Calculated properties

DFT (PBEsol) predicts that Ga3In2Bi5 (space group I-4m2) has a cell volume per atom of 34.2 Å³/atom.